Computed values

Task: estimate the transition-state theory on rev-vdW-DF2//r2SCAN+rVV10 result for the reaction O-H* + Ru(tmm)(CO)3 → O-Ru(CO)3(tmm·H)* (Ru(tmm)(CO)3 = tricarbonyl(trimethylenemethane)ruthenium) at a full inhibitor layer of trimethoxy(propyl)silane (bound by Si(nPr)(OMe)3 + H* → SiC5H13O2* + CH4O; 2.8 per nm²) on non-crystalline SiO$_2$ with 4.1 surface OH groups per square nanometer (A = 1.45 nm², P = 10 Pa) (remark: not checked against measurements; an upper limit; from a constrained structure, not a true saddle; one patch of a glass that a learned potential made; the slab has a lower form; the true top may be higher; with estimated vibrations).
Answer: log10[k(250 °C)/s⁻¹] for the adsorbed precursor state reacting -9.3